First-principles data

PET-OMAD-S (machine-learned potential) predicts that K$_{4}$Na$_{4}$SiGe$_{3}$As$_{8}$ in No. 5 has a heat of formation of -0.33 eV/atom.

r2SCAN gives B$_{3}$NP$_{2}$ in No. 44 a lattice constant a of 3.009 Å, a unit-cell parameter b of 9.035 Å, a c lattice constant of 4.244 Å, a D$_{calc}$ of 3.119 g/cm3, a mean NN distance of 1.724 Å and a minimum atomic pair distance r$_{min}$ of 1.584 Å.

PBE predicts that Hg substituting for In (site 1 of 6) in In$_{6}$PAs$_{3}$Sb$_{2}$ in No. 156 (16.7% Hg-doped) has a density of states within about 0.4 eV of the Fermi energy of 0.502 states/eV per atom.

PBE predicts that Sb substituting for Ge (site 2 of 6) in Ge$_{3}$Si in No. 8 (1 in every 24 substituted) has a computed energy gap between occupied and unoccupied states of 0.000 eV.

PBE+D3(BJ) gives In$_{5}$GaSe$_{4}$S$_{2}$ in No. 8 a computed electronic band gap of 0.50 eV.

PBEsol gives a (11-20) film of CsBiF$_{6}$ (about 8 Å thick, with chlorine in place of the outermost fluorine) a mean NN distance of 2.198 Å, a vertical height h between the lowest and highest atoms of 8.634 Å and a nearest-neighbour separation between a substitutional atom and the host film of 2.408 Å.

SevenNet-l3i5 (machine-learned potential) predicts that a neutral Al interstitial in ScGaAl2O6 in R3 (40-atom cell, from the pure elements) has a formation energy of 3.47 eV.

r2SCAN gives Ti2SiGe in P2/m a density of states within about 0.2 eV of the Fermi energy of 0.505 states/eV per atom and an average electron speed at the Fermi level of 3.618 10⁵ m/s.